Calculated properties

r2SCAN gives 4H-SiC (space group P6₃mc) with 1.56% of the C atoms replaced by Ti (7.6×10²⁰ cm⁻³) (periodic array of neutral dopants, site beside 4 Si (quasi-cubic), at the undoped r2SCAN lattice, site symmetry m, no spin-orbit coupling) (remark: not checked against measurements) a calculated mean energy of the second-lowest Ti d level in the gap (above the valence band edge) of 1.75 eV, a calculated bottom of the second-lowest Ti d level in the gap (above the valence band edge) of 1.64 eV, a calculated top of the second-lowest Ti d level in the gap (above the valence band edge) of 1.82 eV, a filling of the second-lowest Ti d level in the gap of 100 % and a share on Ti of the second-lowest Ti d level in the gap of 48 %.